Calculated properties

crystal & space group & theory & calculated band gap [eV] & experiment \\
\hline
SnTi$_{3}$O$_{8}$ & Cmmm, orthorhombic & DD-r2SCANH with spin-orbit coupling & 3.65 & - \\
Al$_{10}$MgO$_{16}$ & R3m, rhombohedral & DD-RSH-CAM & 8.72 & - \\
strontium thioaluminate & Fddd, orthorhombic & r2SCANh & 4.78 & - \\
rosenhahnite (Ca$_{3}$Si$_{3}$O$_{10}$H$_{2}$) & - & HSE06 & 6.63 & - \\
tricalcium silicate & P6$_{3}$mc, hexagonal & HSE06 & 4.37 & - \\
BiAuPd$_{4}$ & C2/m, monoclinic & r2SCAN & 0.00 & - \\
chalcopyrite copper gallium telluride & - & HSE06 & 1.40 & band gap 1.23 eV (chalcopyrite) \\
La$_{3}$SbN$_{2}$ & Pmmn, orthorhombic & HSE06 & 0.18 & - \\
barium tritelluride & P$\bar{4}$2$_{1}$m, tetragonal & HSEsol & 1.43 & - \\
In$_{2}$Ba$_{2}$Se$_{5}$ & Pbca, orthorhombic & HSE06 & 2.35 & - \\
CdAg$_{2}$SiSe$_{4}$ & Pmn2$_{1}$, orthorhombic & HSE06+D3 & 1.58 & - \\
Zn3BeTe4 & I-42m & r2SCAN0 & 3.67 & - \\